Computed values

| Crystal | System | Theory | Remark | Initial-state ΔBE(Zn 1s) vs. the Zn mean in the defect-free film [eV] | Initial-state Zn 1s core-level binding energy shift relative to the same atom in the defect-free structure [eV] |
|---|---|---|---|---|---|
| amorphous In-Ga-Zn oxide (In:Ga:Zn = 3:1:1) | Zn atom (bonded to 5 O; 3.93 Å from the defect) at an O vacancy (charge 0; the missing O was bonded to 2 In and 2 Zn; nearest metals In at 1.6 Å, In at 1.8 Å, Zn at 2.3 Å, Zn at 2.5 Å and Zn at 3.2 Å) | r2SCAN meta-GGA | not checked against measurements; a learned potential made the glass; includes a lasting rearrangement of the glass; with the core hole its sign may differ | 0.02 | 0.37 |